Task: estimate the PET-OMAD-S (machine-learned potential) result for a neutral aluminum monovacancy (V_Al) (site 5 of 6) in Al12NbTa2Ti in Pmmm, No. 47 (32-atom supercell, referenced to the pure elements).
Answer: formation energy E_f 2.01 eV

Q: What does DFT-LDA give for a neutral yttrium monovacancy (V_Y) in Al2YLaO6 in R32, No. 155 (40-atom supercell, referenced to the pure elements) (remark: doubtful: it includes the strain energy of another functional's geometry)?
A: The formation energy E_f is 12.66 eV.